When bcc Mo symmetric tilt Σ9 (114)/[1-10] GB with Mg solute (one solute per 0.84 nm² of boundary area) is calculated with DFT (r2SCAN) (remark: only its sign was checked against measurements), the Rice-Wang change in the work of separation per solute atom (negative if embrittling) (solute left where the cleavage finds it) is -0.78 eV and the change in the work of separation per area (solute left where the cleavage finds it) is -0.15 J/m².

We ran DFT (r2SCAN) on Ti segregated at the Σ5 (310)[001] symmetric tilt grain boundary in fcc Cu (one solute per 0.81 nm² of boundary area) (remark: only its sign was checked against measurements) and found that its Rice-Wang change in the work of separation per solute atom (negative if embrittling) (solute left where the cleavage finds it) is 1.10 eV and its change in the work of separation per area (solute left where the cleavage finds it) is 0.22 J/m².